Computed values

When Mg_{Y} in tetragonal yttrium oxytelluride (space group I4/mmm, No. 139) (under the most favorable growth conditions for the defect) is calculated with r²SCAN with HSE06 band edges (remark: further charges may be stable), the formation energy with Fermi level at valence band top (charge 0) is 1.03 eV and the formation energy with Fermi level at valence band top (charge -1) is 1.40 eV.
We ran DFT (r2SCAN) on the (0 0 1) surface plane of tetragonal Gd5In3O (space group I4/mcm, No. 140) (terminated by a half layer of Gd over InO and, on the other side, terminated by a half layer of Gd over GdIn2) and found that its mean surface energy is 1.26 J/m² and its mean tensile surface stress averaged over directions is 0.2 N/m.
We ran DFT (r2SCAN) on the (1 1 0) surface plane of tetragonal Mg2VRh5B2 (space group P4/mbm, No. 127) (terminated by a half layer of V over MgRh2) and found that its work function is 4.23 eV.
When the (1 0 1) surface plane of monoclinic Ti(AsO4)F (space group C2/c, No. 15) (terminated by 0.5 F (out of TiAsF) over O, O, TiAsF0.5 (out of TiAsF) and O, from the bulk band edges) is calculated with hybrid DFT (HSE06), the electron affinity is 6.03 eV.
We ran DFT (r2SCAN) on pseudowollastonite (calcium metasilicate) (space group C2/c, No. 15) and found that its energy above hull is 17 meV/atom, its cohesive energy is 6.31 eV/atom and its density is 2.92 g/cm³. Experimentally, CaSiO3 (phase not stated) has a density of 2.915 g/cm³ (293 K).
We ran DFT (r2SCAN) on the (10-11) surface plane of rhombohedral MgPdF6 (space group R-3, No. 148) (terminated by a half layer of Mg over F, from the bulk band edges) and found that its ionization energy is 10.09 eV.
We ran r²SCAN+rVV10 with HSE06 band edges on Zr_{Ho} in orthorhombic CsHoCdTe3 (space group Cmcm, No. 63) (under the most favorable growth conditions for the defect) and found that its formation energy with Fermi level in mid gap is 0.52 eV.
We ran DFT (r2SCAN) on a randomly mixed alloy of SrN1.5O0.5 (space group I4/mmm, No. 139) and found that its mixing energy is 94.5 meV/atom, its interaction parameter is 0.756 eV per shared site, its density is 4.24 g/cm³ and its volume above Vegard's law is 1.2 %.